First-principles data

crystal & symmetry & theory & remark & result \\
\hline
CuPH2Se4 & P1 & r2SCAN & - & formation energy -0.1 eV per atom \\
La$_3$Mg$_4$Ge$_4$ & #71 & r2SCAN & - & formation energy -0.7 eV per atom \\
Ni6Al2B & Fm-3m & r2SCAN & - & interband ε2 (0.5 eV) 20; interband ε2 (0.75 eV) 49; interband ε2 (1 eV) 66; interband ε2 (1.25 eV) 50; interband ε2 (1.5 eV) 27; interband ε2 (2 eV) 16 \\
AgMg$_2$SnSe$_4$ & #121 & r2SCAN+rVV10 & - & formation energy -0.8 eV per atom \\
CeRuSi2 & P21/m & r2SCAN & - & mean Bader charge (Ce) 1.47 e; mean Bader charge (Ru) -1.22 e; mean Bader charge (Si) -0.13 e \\
BaMg4Zn & Pmma & r2SCAN & - & elastic constant (C11) 42.9 GPa; elastic constant (C12) 26.7 GPa; elastic constant (C13) 19.9 GPa; elastic constant (C22) 48.6 GPa; elastic constant (C23) 21.9 GPa; elastic constant (C33) 36.3 GPa \\
CrBr$_2$Cl & #12 & r2SCAN+U+rVV10 & - & Curie temperature 38 K; mean field temperature 76 K; Curie Weiss temperature 76 K; magnon bandwidth 23 meV; spin wave stiffness 19 meV Å²; exchange stiffness 0.23 pJ/m \\
K$_2$CoSi$_3$O$_8$ & #1 & r2SCAN+U & - & formation energy -2.7 eV per atom \\
CsNI & #12 & HSE06 & - & calculated band gap 4.4 eV \\
C$_{17}$H$_{15}$NO$_3$ & #2 & r2SCAN+rVV10 & - & distance to the next valence band 0.32 eV \\
MgRhAuZn & #47 & r2SCAN & - & nearest neighbours (Mg–Au) 2.70 Å; nearest neighbours (Rh–Zn) 2.70 Å \\
ScMn$_6$P$_4$ & #187 & r2SCAN & metallic, and in good metals electrons carry most of the heat & bulk over shear modulus 1.30; longitudinal sound speed 6.46 km/s; transverse sound speed 3.98 km/s; mean sound speed 4.39 km/s; Debye temperature 556 K; minimum lattice thermal conductivity 1.5 W/(m K) \\